Computed values

Q: What does derived from displacements and Berry phases for the dielectric response (r2SCAN) give for YTiRuO6 (space group P21/c)?
A: The lowest polar phonon frequency is 115 cm⁻¹.